## Sc2InN3 (space group P21/m)
DFT (PBEsol) results
remark: without LO-TO splitting
highest zone-center phonon: 623 cm⁻¹

## Ti2TaGe3 (space group Pmmm)
HSE12s results
remark: without LO-TO splitting
highest zone-center phonon: 292 cm⁻¹

## TiCr5 (space group C2/m), on the lattice of TiV5
MACE-MPA-0 (machine-learned potential) results
remark: without LO-TO splitting
highest zone-center phonon: 233 cm⁻¹

## VPdSb (space group F-43m), at 2.5 GPa
HSE06 hybrid DFT results
remark: without LO-TO splitting
highest zone-center phonon: 183 cm⁻¹

## TaPt2 (space group Immm), +3.6% shear strain between [100] and [010]
HSE06 hybrid DFT results
remark: without LO-TO splitting
highest zone-center phonon: 175 cm⁻¹

## CsCaInBr2Cl4 (space group C2)
PET-OMat-S (machine-learned potential) results
remark: without LO-TO splitting
highest zone-center phonon: 242 cm⁻¹

## Cd4ZnO5 (space group I4)
DFT (PBEsol) results
remark: without LO-TO splitting
highest zone-center phonon: 426 cm⁻¹

## Hg6S2Te3Se (space group P1)
SevenNet-l3i5+D3(BJ) (machine-learned potential) results
remark: without LO-TO splitting
highest zone-center phonon: 251 cm⁻¹

## W2CoIr3 (space group R-3m)
HSE06 hybrid DFT results
remark: not the ground state; without LO-TO splitting
highest zone-center phonon: 398 cm⁻¹

## ferroelectric lithium tantalate, +0.8% biaxial strain in the (10-10) plane
r2SCAN meta-GGA results
remark: without LO-TO splitting
highest zone-center phonon: 911 cm⁻¹

## BaBe2P2 (space group I4/mmm)
r2SCAN meta-GGA results
remark: without LO-TO splitting
highest zone-center phonon: 575 cm⁻¹

## TiNiP (space group P-6m2)
DFT (PBEsol) results
remark: without LO-TO splitting
highest zone-center phonon: 471 cm⁻¹

## Al2NP (space group P3m1), at 5 GPa
r2SCAN meta-GGA results
remark: without LO-TO splitting
highest zone-center phonon: 691 cm⁻¹

## In2Ga2Sb3As (space group P3m1)
r2SCAN meta-GGA results
remark: without LO-TO splitting
highest zone-center phonon: 217 cm⁻¹

## GeSc2SeTe3 (space group R3m)
vdW-DF2 results
remark: without LO-TO splitting
highest zone-center phonon: 233 cm⁻¹

## Hf2GaO (space group R3m)
MACE-MPA-0 (machine-learned potential) results
remark: doubtful: it relaxed to a cell whose proportions differ from the given one's by over 8%; without LO-TO splitting
highest zone-center phonon: 320 cm⁻¹

## epsilon-tetramanganese nitride
r2SCAN meta-GGA results
remark: without LO-TO splitting
highest zone-center phonon: 568 cm⁻¹

## Ga5P4Sb (space group R3m), at 4.5 GPa
SG4 results
remark: without LO-TO splitting
highest zone-center phonon: 394 cm⁻¹

## Lu2IrNi3 (space group R-3m), on the lattice of Sc2IrNi3
SevenNet-0 (machine-learned potential) results
remark: without LO-TO splitting
highest zone-center phonon: 300 cm⁻¹

## niobium diboride (space group P63/mmc)
PET-OMat-S (machine-learned potential) results
remark: without LO-TO splitting
highest zone-center phonon: 848 cm⁻¹

## germanium ditelluride (space group P21/c), at 6 GPa
r2SCAN+D3(BJ) results
remark: without LO-TO splitting
highest zone-center phonon: 250 cm⁻¹

## Gd4P3Sb (space group Cmmm)
r2SCAN meta-GGA results
remark: without LO-TO splitting
highest zone-center phonon: 284 cm⁻¹

## NbPt2S3Se3 (space group P3m1)
r2SCAN+D3(BJ) results
remark: without LO-TO splitting
highest zone-center phonon: 340 cm⁻¹

## Cu3S2 (space group R32), on the lattice of Pd3S2
r2SCAN meta-GGA results
remark: without LO-TO splitting
highest zone-center phonon: 245 cm⁻¹